| compound | symmetry | measured | functional | bulk elastic modulus [GPa] |
|---|---|---|---|---|
| FeRu2P3 | Pnma | - | DFT (r2SCAN) | 191 |
| NiFe2O4 (NFO) | I212121 | NiFe2O4 (Fd-3m): bulk modulus = 198.2 GPa | r2SCAN+U | 189 |
| Cd4AsPBr2 | I-42m | - | r2SCAN+rVV10 | 40 |
| YIr2O6 | P-31m | - | DFT (r2SCAN) | 165 |